Compound  Space group  Method  Formation enthalpy [eV/atom]
monoclinic SrCa$_2$GeI$_2$  C2/m  r2SCAN+rVV10  -1.26
tetragonal ScZr$_3$Si$_4$Te$_4$  P4mm  r2SCAN+rVV10  -0.90
LaCoSi3  I4mm  r2SCAN meta-GGA  -0.62
rhombohedral Y$_6$VO$_{12}$  R$\bar{3}$  r2SCAN meta-GGA  -3.49
rhombohedral Nb$_2$NSe$_2$  R$\bar{3}$m  r2SCAN+rVV10  -1.07
ThSn2O4  I4/mmm  r2SCAN meta-GGA  -2.53
Y2BiSb  R-3m  r2SCAN meta-GGA  -1.26
hexagonal Zr$_2$Nb$_2$C$_3$As  P6$_3$/mmc  DFT (PBEsol)  -0.83